With r2SCAN, we obtain for SnAu4Pd5 (151) (space group Cmmm) a work function of 5.04 eV.
With r2SCAN, we obtain for AlMnTi2 (102) (space group Pmma) (NM calculation) a work function of 3.44 eV.
With r2SCAN, we obtain for NiAs-type IrSb (11-20) a work function of 4.97 eV.
With r2SCAN, we obtain for PdW2Ta (001) (space group P4/nmm) a work function of 4.94 eV.
Calculations on TaZrBa2O6 (100) (space group Fm-3m) with r2SCAN yield a work function of 2.01 eV.
With r2SCAN+rVV10, we obtain for Nb4C3Sb2 (0001) (space group R-3m) a work function of 4.49 eV.
With r2SCAN+rVV10, we obtain for Be3Ti (01-15) (space group R-3m) a work function of 4.20 eV.
Calculations on the (10-13) surface of Sc3NiPt2 (space group P-3m1) (no spin) with r2SCAN yield a work function of 3.51 eV.
With r2SCAN, we obtain for Sn2RuSr (010) (space group Cmcm) a work function of 2.50 eV.
Calculations on Ga2Ti5 (123) (space group Imma) with PBEsol yield a work function of 4.08 eV.
Calculations on AuCs2 (21-30) (space group P63/mmc) with r2SCAN+rVV10 yield a work function of 1.92 eV.
With r2SCAN+rVV10, we obtain for the (210) surface of Rh4CuIn5 (space group P4/m) a work function of 4.46 eV.
Calculations on Co4YB4 (103) (space group P42/nmc) with r2SCAN yield a work function of 4.23 eV.
With r2SCAN, we obtain for Ta2Ce2C3 (101) (space group C2/m) a work function of 3.23 eV.
With r2SCAN, we obtain for Sn3Ac (10-11) (space group P63/mmc) a work function of 3.87 eV.
With r2SCAN, we obtain for the (10-17) surface of Hf2Zr5B4N4 (space group R-3m) a work function of 3.48 eV.
With r2SCAN, we obtain for Ti2AsSe2 (0001) (space group R-3m) a work function of 5.30 eV.
With PBEsol, we obtain for ZnHf (010) (space group Cmcm) a work function of 4.50 eV.
Calculations on GaCo3Lu2 (0001) (space group P63/mmc) with r2SCAN yield a work function of 3.12 eV.
With r2SCAN, we obtain for the (01-12) surface of KTh2Te2Se (space group P-3m1) a work function of 2.66 eV.
With r2SCAN, we obtain for Au2Ca3Ba3Si (10-10) (space group P-62m) a work function of 2.51 eV.
With r2SCAN, we obtain for Ta2ScN (110) (space group I4/mmm) a work function of 4.02 eV.
Calculations on Sn3Ba (30-31) (space group P63/mmc) with r2SCAN+rVV10 yield a work function of 3.10 eV.
With r2SCAN, we obtain for the (101) surface of TiP2 (space group Pnma) a work function of 4.43 eV.
Calculations on In4RuSr (001) (space group Pmma) with r2SCAN yield a work function of 3.05 eV.
Calculations on Cu4ScY (110) (space group F-43m) with r2SCAN yield a work function of 3.58 eV.
Calculations on Ni2ThY2 (20-3) (space group C2/m) (NM calculation) with r2SCAN yield a work function of 2.82 eV.
With r2SCAN, we obtain for Pd5Ca (21-30) (space group P6/mmm) a work function of 4.08 eV.
With r2SCAN+rVV10, we obtain for InCaTe2 (110) (space group P4/mmm) a work function of 4.16 eV.
With r2SCAN, we obtain for the (0001) surface of CaHf2N2 (space group R-3m) a work function of 3.39 eV.
With r2SCAN, we obtain for the (001) surface of Nb4Mo7Au6Si20 (space group I4/mmm) (another cut) a work function of 4.95 eV.
Calculations on Au4CuCs (221) (space group Cmmm) with r2SCAN yield a work function of 2.91 eV.